Simulation summary

compound, symmetry, system, theory, remark, WF [eV]
Ni3Ge, -, "(100)-oriented slab, about 9 Å thick, with Cu for the outermost Ni", DFT-PBEsol, -, 4.84
Ag3Al4, R-3m, "(11-20) face, 4.4 Å film", DFT-PBEsol, "doubtful: the cells may differ in a second way, such as a distortion that only some of them made, so their differences needn't come from the stated change", 4.35
HfTi3As2P2, P3m1, "(11-20) face, 3.6 Å film", DFT (r2SCAN), -, 4.87
Ta2W3, -, "(001)-oriented slab, about 8 Å thick ({100} on the underlying cubic axes), with Nb for the outermost W", LDA+SOC, -, 4.09
ordered Hf0.5Ti1.5Ga, Pmc2_1, "(110) face, 9.5 Å film", MS-B86bl, -, 3.22
ordered Hf0.5Zr1.5N, Amm2, "(010) face, 15.2 Å film", DFT (LDA), -, 2.84
VPt3, P2_1/m, "(100) face, 9.4 Å film", hybrid DFT (HSE06), -, 5.40
NaPoSe2, I4_1/amd, "(101) face, 5.3 Å film", DFT (LDA), doubtful, 4.50